Calculations on the monoclinic AgCl6CrTl2(010) surface (C2/m) (13.8 Å film) with r2SCAN meta-GGA yield a magnetic moment of 0.3 Bohr magnetons per atom.
Calculations on In at the Hg position (In_{Hg}) in monoclinic Ag2GeHgS3Se (Cm) (1 in 4) with MS-PBEl (remark: doubtful: it includes the strain energy of another functional's geometry) yield a substitution energy E_sub of -0.3 eV.
Calculations on neutral interstitial Sn (Sn_{i}) in trigonal LaMgSn (P31m) (27-atom cell, from the pure elements) with SevenNet-0 (machine-learned potential) yield an energy of formation of 1.2 eV.
Calculations on rhombohedral BPd6Y2 (R-3m) with PET-MAD-S 1.6 (machine-learned potential) (remark: doubtful) yield a formation energy from the elements of -0.8 eV per atom.
With optB88-vdW, we obtain for the tetragonal CaCoGe2Ni(100) surface (I-4m2) (5.9 Å film) (remark: doubtful: it includes the strain energy of another functional's geometry) an E_surf of 1.5 J/m².
With HSE06 hybrid DFT, we obtain for the tetragonal AlC2Hf(110) surface (P4/mmm) (9.0 Å film) (remark: doubtful: it includes the strain energy of another functional's geometry) an E_surf of 1.3 J/m².
With r2SCAN meta-GGA, we obtain for Ag substituting for Zn in LaZnIn (P63mc) (1 in 8) a DOS within ~0.4 eV of EF of 0.482 states/eV per atom.
Calculations on Cu at the Pd position (Cu_{Pd}) in tetragonal AuPd2Zr (I4/mmm) (1 in 16) with MACE-MPA-0 (machine-learned potential) yield a substitution energy E_sub of 1.0 eV.
Calculations on W3O8 (P2/c) with r2SCAN meta-GGA yield a lattice constant a of 5.046 Å, a b lattice parameter of 5.744 Å, a c-axis length of 10.47 Å and a cell angle beta (conventional cell) of 118.8 deg.
With HSE12s, we obtain for Ba2AlTe4 (P21/m) (remark: doubtful) a DOS within ~0.4 eV of EF of 0.012 states/eV per atom.
Calculations on a neutral Ge vacancy defect (Vac_{Ge}) (next to 4 Si) in monoclinic ordered Ge1.5Si3.5C (Cm) (36-atom cell) with r2SCAN+rVV10 yield a DOS within ~0.4 eV of EF of 0.098 states/eV per atom.
Calculations on a neutral Se interstitial in BaSrSe2O6 (R-3) (30-atom cell) with HSE06 hybrid DFT yield a maximum atomic displacement in the host lattice of 0.426 Å.
With r2SCAN meta-GGA, we obtain for Ag at the Zn position (Ag_{Zn}) in tetragonal GeIn2N4Zn (I-42m) (1 in 4) a lattice constant a of 4.846 Å, a c-axis length of 9.264 Å, a mean dopant-site bond length (CN = 4) of 2.235 Å and a relative variation of the volume per atom of 1.611 %.
Calculations on a neutral Rh-on-Ga antisite defect (Rh_{Ga}) in hexagonal Ga3Mg3Pd2Rh (P-62m) (27-atom cell, from the pure elements) with revTPSS (remark: doubtful: it includes the strain energy of another functional's geometry) yield an energy of formation of 1.1 eV.
With HSE06 hybrid DFT, we obtain for monoclinic Ru6Ti5Zn (C2/m) a DOS within ~0.4 eV of EF of 0.367 states/eV per atom.
Calculations on trigonal As2Cd2Ra (P-3m1) with DFT (PBEsol) yield a volume per atom of 28 Å³ per atom.
Calculations on N substituting for O (site 2 of 2) in Ca3RuO6 (R-3) (1 in 24) with HSE06 hybrid DFT yield a calculated gap between the highest occupied and lowest unoccupied levels of 1.014 eV, a net magnetic moment of the simulation cell (spin only) of 7 μB and a highest spin moment of any atom of 1.441 μB.
Calculations on a slab cut parallel to the (001) plane of Ba2CoN2 (about 13 Å thick (on the ordered crystal's own axes), with O for the outermost N) with HSE06 hybrid DFT yield an ionization energy of 1.3 eV.
With MACE-MPA-0 (machine-learned potential), we obtain for LaYSn2 (Pm) a K0 of 55 GPa.
Calculations on Ga substituting for B in cubic BAs (F-43m) (1 in 16) with PET-OMat-S (machine-learned potential) yield a substitution energy E_sub of 0.7 eV.
Calculations on Ta2NbRu3GeSi2 (Amm2) with DFT (PBEsol) yield a formation energy from the elements of -0.6 eV per atom.
With optB88-vdW, we obtain for the tetragonal Ge2Pd2Sr(100) surface (I4/mmm) (4.4 Å film) (remark: doubtful: it includes the strain energy of another functional's geometry) an E_surf of 1.0 J/m².
With DFT-LDA, we obtain for orthorhombic PRhZr (Pnma) a DOS within ~0.4 eV of EF of 0.288 states/eV per atom.
With r2SCAN meta-GGA, we obtain for monoclinic Be8O7P (Cm) (far pair) (remark: doubtful) a net magnetic moment of the simulation cell (spin only) of 0.000 μB and a highest spin moment of any atom of 0.273 μB.
Calculations on the tetragonal Al3V4(100) surface (I4/mmm) (6.2 Å film) with HSE06 hybrid DFT (remark: doubtful: it includes the strain energy of another functional's geometry) yield an E_surf of 2.5 J/m².
Calculations on S at the Br position (S_{Br}) in orthorhombic Ba3BrInSe4 (Fmmm) (1 in 4) with DFT (PBEsol) yield a substitution energy E_sub of 2.3 eV.
Calculations on the orthorhombic ordered Sc0.4In0.2Al0.4N(010) surface (Imm2) (6.6 Å film) with HSE12 yield an electron affinity of 1.7 eV.
Calculations on the trigonal Br6CdCsSc(11-20) surface (P312) (7.0 Å film) with DFT (PBEsol) yield an ionization energy of 7.0 eV.
Calculations on a neutral Y interstitial in Y2PdAg (P4/mmm) (32-atom cell) with WC yield a DOS within ~0.4 eV of EF of 0.746 states/eV per atom.
Calculations on Cd5ZnS4Se2 (Pmm2) with r2SCAN meta-GGA yield a me* of 0.14 m0.
With HSE06 hybrid DFT, we obtain for tetragonal ordered UNI0.5Cl0.5 (P4mm) a highest spin moment of any atom of 1.954 μB.
With DFT (PBEsol), we obtain for Zn substituting for Pt in SrPtGa3 (I4mm) (1 in 5) a substitution energy E_sub of 1.3 eV.